Calculated properties

Within r2SCAN meta-GGA, GaN (P63mc) with Ti on 6.25% of the Ga sites (2.7×10²¹ cm⁻³) (periodic array of neutral dopants, at the undoped r2SCAN lattice, site symmetry m, no spin-orbit coupling) (remark: not checked against measurements; another form is close in energy, and other methods may prefer it; dopant states pin the Fermi level, so the carrier count is an estimate) is found to have a mean position of the second-lowest minority-spin-channel Ti-d state in the conduction band with respect to the valence-band top of 4.77 eV, a lower edge of the second-lowest minority-spin Ti d band in the conduction band relative to the VBM of 3.96 eV, an E_top − E_VBM of the second-lowest minority-spin Ti d-derived level in the conduction band of 6.44 eV, a titanium (Ti) d level filling, second-lowest minority-spin level in the conduction band of 0.0 % and a share of the second-lowest minority-spin Ti d level in the conduction band residing on Ti of 58 %.